Computed values

Task: estimate the r2SCAN+rVV10 result for the antipolar Pbca phase of HfO₂ with La and P substituted on 3.12% and 3.12% of the cation sites, respectively (unstressed, disorder represented by a single Hf₃₀LaPO₆₄ quasirandom cell).
Answer: ECN of La 6.8, mean bond distance of La to its bonded neighbours 2.364 Å, ECN of Hf 6.7, mean bond distance of Hf to its bonded neighbours 2.130 Å, ECN of P 3.9 and mean bond distance of P to its bonded neighbours 1.561 Å

Q: What does r2SCAN+rVV10 give for the antipolar Pbca phase of Hf₀.₅Zr₀.₅O₂ with La and Ta substituted on 6.25% and 6.25% of the cation sites, respectively (in-plane lattice fixed to the polar phase's (001) plane at +2% biaxial strain, most stable orientation of this phase, one Hf₁₄Zr₁₄La₂Ta₂O₆₄ special quasirandom structure)?
A: The ECN of La is 6.9, the mean bond distance of La to its bonded neighbours is 2.391 Å, the ECN of Hf is 6.7, the mean bond distance of Hf to its bonded neighbours is 2.150 Å, the ECN of Zr is 6.7 and the mean bond distance of Zr to its bonded neighbours is 2.164 Å.